| formula | system | theory | remark | Ag 3d XPS chemical shift vs. Ag on the Zn site (q = -1) [eV] |
|---|---|---|---|---|
| wurtzite zinc oxide | Ag<sub>Zn</sub>–Sn<sub>Zn</sub>, charge +1, atom: Ag with 4 O at 2.19 to 2.53 Å, part of the defect | PBEsol ΔSCF on r2SCAN geometries | such values missed their lab check, which had only other elements | 0.99 |